First-principles data

crystal	space group	case	functional	result
TaInBaO₅	C2/c, no. 15	-	PBEsol	hole effective mass (harmonic mean over directions) 3.423 m_0
Cu₂Au₃Zr₃	P-62m, no. 189	-	r2SCAN	lattice parameter a 6.905 Å; cell parameter along the c axis 3.486 Å; ρ_calc 11.44 g/cm^3; average nearest-neighbor distance 2.678 Å; shortest interatomic contact 2.644 Å
V₂Ta₂GeSi	P4mm, no. 99	In-for-Ge substitution, 1/4 substitution	r2SCAN	mean density of states in a window of roughly ±0.4 eV centred on E_F 0.489 states/eV per atom
B11 AuTi	-	-	HSE06	theoretical band-gap energy 0.00 eV
U₃HfN₄	Pm-3m, no. 221	-	PBEsol+SOC	mean density of states in a window of roughly ±0.4 eV centred on E_F 1.473 states/eV per atom; largest on-site spin moment 0.770 μ_B; maximum on-site orbital magnetic moment (absolute value) 0.780 μ_B; mixing enthalpy with respect to Fm-3m UN and Fm-3m HfN -3.703 meV/atom
LaRh2P2	P3221	-	r2SCAN	mean density of states in a window of roughly ±0.4 eV centred on E_F 0.550 states/eV per atom
InZnScLa	P4₂/mmc, no. 131	-	PBEsol	C33 65.84 GPa; C44 28.04 GPa; highest zone-center phonon frequency of the computed cell 183.1 cm^-1; Hill-averaged Poisson ratio 0.370; polycrystalline longitudinal sound velocity 3.593 km/s; S-wave velocity of the polycrystalline material 1.633 km/s
CoFe₆	R-3, no. 148	(11-20) face, 5.2-Å-thick slab	PBEsol	average nearest-neighbor distance 2.372 Å; height difference between the highest and lowest nuclei in the film 4.348 Å; shortest interatomic contact 2.322 Å